NbNi4Zn3 in R-3m / DFT (r2SCAN) / first-neighbor distance r(Ni–Zn) 2.45 Å / first-neighbor distance r(Nb–Ni) 2.49 Å
FePa2GeO8 in Cmmm / r²SCAN+U / first-neighbor distance r(Ge–O) 1.90 Å / first-neighbor distance r(Fe–O) 1.95 Å / first-neighbor distance r(Pa–O) 2.12 Å
RbAgCrBr6 in P312 / r²SCAN+U+rVV10 / first-neighbor distance r(Cr–Br) 2.51 Å / first-neighbor distance r(Ag–Br) 2.73 Å / first-neighbor distance r(Rb–Br) 3.36 Å
Ca2OsN4 in P21 / DFT (r2SCAN) / first-neighbor distance r(Os–N) 1.76 Å / first-neighbor distance r(Ca–N) 2.38 Å